First-principles data

The reaction Hf* + 4 F* + 4 Hacac(g) → Hf vacancy + Hf(acac)4(g) + 4 HF(g) at a top Hf atom (originally bonded to 6 F) on (100)-oriented HfF4 surface (1.52 nm² surface cell) was studied in rev-vdW-DF2//r2SCAN+rVV10 (remark: r2SCAN+rVV10 missed its lab check on which materials etch), where its overall reaction energy per atom removed equals 3.04 eV. Within transition-state theory on optB88-vdW//r2SCAN+rVV10, B2H6 adsorbed on bare Si(100), with buckled dimers (p(2×2)) (1.18 nm² cell) (remark: not checked against measurements) is found to have an Arrhenius E_des for intact molecular desorption at 250 °C of 0.36 eV, a log10[k_des,mol (s⁻¹)] at 150 °C of 11.1, a log10[k_des,mol (s⁻¹)] at 250 °C of 11.9, a log10[k_des,mol (s⁻¹)] at 350 °C of 12.5 and a log10[k_des,mol (s⁻¹)] at 450 °C of 12.9. Within r2SCAN+rVV10, the reaction O-H* + RuCpEt(CO)2 → O-Ru(C5H5)(CO)2* + C2H6 (RuCpEt(CO)2 = dicarbonyl(cyclopentadienyl)(ethyl)ruthenium) on β-Si3N4(0001) surface terminated with 6.0 OH nm⁻² and 6.0 NH nm⁻² (1.50 nm² supercell) (remark: this method missed its lab check on barriers; the slab has a lower form) is found to have an E_TS − E_IS, with the adsorbed state as initial state (IS) of 1.40 eV and a transition-state level, with the zero of energy at the separated reactants of 0.66 eV. An In atom (with a share of the trapped electrons; neighbours O at 2.13, 2.17, 2.29 and 2.42 Å; nearest metal Zn at 2.65 Å; 2.53 Å from the defect) at interstitial H (charge -1; as a hydroxyl; nearest metals In at 2.5 Å, Zn at 2.6 Å, In at 2.7 Å, In at 2.9 Å and In at 2.9 Å) in amorphous In-Zn mixed oxide with a molar In-to-Zn ratio of 2:1 was studied in HSE06 ΔSCF on r2SCAN geometries (remark: not checked against measurements; a learned potential made the glass; it may ionize in a larger cell; metals trap two of the electrons, and in HSE06 such forms are almost never as stable as charge +1; includes a lasting rearrangement of the glass; without the cell's charged background, about 0.2 eV higher per unit of positive charge), where its ΔBE(In 3d) relative to the In mean in the defect-free film equals -0.32 eV. Within transition-state theory on r2SCAN+rVV10, one CO2 molecule in amorphous SiCN:H with a hydrogen content of 39 at.% (simulation cell Si36N22C28H54) (at one supercell's bottleneck, with a closest C–H contact of 2.02 Å and its centre 1.9 Å from the nearest atom of the empty host) (remark: not checked against measurements; the glass is a bond-switching model; may hold only below about 10^4 Pa; for the intact gas, which may also react with the glass; uncertain by an order of magnitude or more; a real film may be far more permeable) is found to have a decadic logarithm of the gas permeability coefficient in mol·m⁻¹·s⁻¹·Pa⁻¹ for that cell at infinite dilution and 25 °C of -18.5. Within TASK, a Si dangling bond (backed by three O) with added O near the interface of SiO2 on the polar faces of 4H-SiC (4.6 Å into the amorphous SiO2 from interface 1, the Si face (0001) of 4H-SiC against SiO2) (remark: one site in one model; a lower structure may be missing; the passivant also bonds to other atoms; the same calculation in HSE06 missed its lab check) is found to have an ε(0/-1) − E_VBM, 4H-SiC of 0.27 eV. A Zn atom (bonded to 4 O; 2.64 Å from the defect) at interstitial H (charge -1; as H on metal; nearest metals In at 1.8 Å, In at 1.9 Å, Zn at 2.6 Å, Ga at 2.8 Å and In at 3.4 Å) in reduced-density amorphous InGaZnO4 (ρ = 5.24 g cm⁻³) was studied in LAK on r2SCAN geometries (remark: such values missed their lab check; a learned potential made the glass; usually not the lowest form at this charge; includes a lasting rearrangement of the glass), where its nuclear quadrupole coupling constant C_Q of ⁶⁷Zn equals 19.7 MHz. Within HSE06 + transition-state theory with a kT/h prefactor, regular Si-Si bond near the Si4O5N2/Si(001) interface (1.0 Å into the Si from interface 1, total charge 0, reaction: Si-Si + H2 → Si-H + H-Si) (remark: one path at one site in one model; not checked against measurements) is found to have a log10 k_f (k_f in s⁻¹, ZPE-corrected) at 125 °C of -15.2, a log10 k_f (k_f in s⁻¹, ZPE-corrected) at 400 °C of -3.5, a base-10 logarithm of the reverse rate constant (s⁻¹) including zero-point energy at 125 °C of -7.8 and a base-10 logarithm of the reverse rate constant (s⁻¹) including zero-point energy at 400 °C of 0.9. gaseous cyclo[C(CH2CH3)(SiCl3)CHCHCHCH] (10 Pa in 100 Pa N2) was studied in unimolecular rate theory on CCSD(T)//PBE0-D3(BJ) (remark: the same calculation in ωB97M-V missed its lab check on main-group rates; faster routes may be missing), where its upper bound on the total one-step unimolecular decomposition rate constant, as log10(k/s⁻¹), at 100 °C equals -20.5, its upper bound on the total one-step unimolecular decomposition rate constant, as log10(k/s⁻¹), at 200 °C equals -11.6, its upper bound on the total one-step unimolecular decomposition rate constant, as log10(k/s⁻¹), at 300 °C equals -5.9, its upper bound on the total one-step unimolecular decomposition rate constant, as log10(k/s⁻¹), at 400 °C equals -1.9 and its T(k_tot,upper = 0.01 s⁻¹) for one-step unimolecular decomposition equals 395 °C. the aqueous cleavage of the Si-F bond of SiF3-F by HO2⁻ (keeping its O-O bond) (associative alternative to the lowest reaction path identified, at 1 M etchant with 3 more explicit waters) was studied in LC-ωPBE-D3(BJ)/SMD//B3LYP-D4 (remark: this method missed its lab check; rough, as a constrained structure stands in for a saddle), where its effective activation Gibbs energy at 25 °C (maximum rise above the lowest preceding minimum, reactants included) equals 67.9 kJ/mol. an isolated neutral Li–Ti atom pair (lowest electronic state found, relative to the separated-atom limit) was studied in scalar-relativistic ωB97M-V (remark: not checked against measurements), where its pair potential V(r) at r = 0.7 Å equals 72.80 eV, its pair potential V(r) at r = 0.8 Å equals 46.74 eV, its pair potential V(r) at r = 0.9 Å equals 29.73 eV, its pair potential V(r) at r = 1 Å equals 18.89 eV, its pair potential V(r) at r = 1.1 Å equals 12.18 eV and its pair potential V(r) at r = 1.2 Å equals 8.097 eV. An O atom (bonded to 1 In and 2 Ga; 3.80 Å from the defect) at interstitial H (charge +1; as a hydroxyl; nearest metals Zn at 2.4 Å, Zn at 2.6 Å, In at 2.7 Å, In at 2.7 Å and In at 2.8 Å) in amorphous In-Ga-Zn oxide (In:Ga:Zn = 2:2:1) was studied in LAK on r2SCAN geometries (remark: such values missed their lab check; a learned potential made the glass), where its ¹⁷O quadrupolar coupling constant C_Q equals 4.71 MHz.